Simulation summary

When ordered In0.2Ga0.8As (space group I-4m2, no. 119) is calculated with PBEsol, the lattice constant a is 4.060 Å, the lattice constant c is 28.79 Å, the density is 5.375 g/cm³, the mean distance to the nearest neighbour is 2.475 Å, the shortest distance from In to its first shell of neighbours is 2.600 Å and the longest distance from In to its first shell of neighbours is 2.600 Å. When In2GaPAs2 (space group P3m1, no. 156) is calculated with PBE, the lowest optical phonon at the zone centre (negative if imaginary) is 41.72 cm⁻¹. When GaAlN2 (space group P3m1) (+0.5% biaxial strain in the (0001) plane) is calculated with PBEsol, the lattice constant a is 3.163 Å, the lattice constant c is 5.088 Å, the density is 4.698 g/cm³, the mean distance to the nearest neighbour is 1.913 Å, the shortest distance from Al to its first shell of neighbours is 1.900 Å and the longest distance from Al to its first shell of neighbours is 1.913 Å. We ran rigid-ion Morse (force field) on GeSi2O6 (space group C222, no. 21) (+2% biaxial strain parallel to (010)) and found that its energy relative to the unstrained cell is 6.672 meV/atom and its mean in-plane stress, positive in tension is 3.581 GPa.